compound; case; method; remark; result
4H-SiC(0001), with one H on each top Si atom, after adsorbing 2.0 HF per nm²; removal of one surface atom as SiF(g), 0.98 nm² cell; rev-vdW-DF2//r²SCAN+rVV10; "not checked against measurements; a rebuilt layer, which a real surface needn't reach; an upper bound; on the hexagonally stacked one of this polytype's two terraces"; removal energy (at the easiest site found, with any ligands taken from the surface) 8.23 eV
amorphous InGaZnO_x (In/Ga/Zn molar ratio 1/2/1); "In atom (bonded to 5 O; 3.50 Å from the defect) at an O vacancy holding two H (charge +2; as one H on metal and a hydroxyl; the missing O was bonded to 1 In, 2 Ga and 1 Zn; nearest metals Zn at 1.8 Å, In at 2.0 Å, Ga at 2.4 Å, Ga at 2.8 Å and Ga at 3.2 Å)"; r²SCAN; "such values missed their lab check, which had only other elements; a learned potential made the glass; includes a lasting rearrangement of the glass"; "quadrupole coupling C_Q of ¹¹⁵In 274 MHz; field-gradient asymmetry η 0.87"
amorphous InGaZnO_x (In/Ga/Zn molar ratio 2/3/1); "Zn atom (neighbours O at 1.88, 1.91, 2.09 and 2.18 Å; nearest metal Ga at 2.90 Å; 5.64 Å from the defect) at an O vacancy holding one H (charge 0; as H on metal; the missing O was bonded to 1 In and 2 Ga; nearest metals In at 2.0 Å, Zn at 2.2 Å, In at 3.1 Å, Ga at 3.2 Å and Ga at 3.2 Å)"; LAK on r²SCAN geometries; "a learned potential made the glass; this form is never the stable one in HSE06"; "net s spin on the atom (in its PAW sphere) 0.006 electrons; net p spin on the atom (in its PAW sphere) 0.020 electrons; net d spin on the atom (in its PAW sphere) 0.029 electrons"
bare (110) face of tungsten; "reaction MoCl5 → MoCl4* + Cl* at a full inhibitor layer of 1-hexene (bound by BuCHCH2 → C6H11* + ½ H2; 3.4 per nm²), supercell area 1.48 nm², p_gas = 10 Pa"; transition-state theory on rev-vdW-DF2//r²SCAN+rVV10; "not checked against measurements; from a constrained structure, not a true saddle; the inhibitors move aside, over an unknown barrier; the rate leaves out the wait in a deeper state, so may be far too fast; the top may be a constrained point on the way into the layer; with estimated vibrations"; log10 of the reaction probability per collision (400 °C) 0.0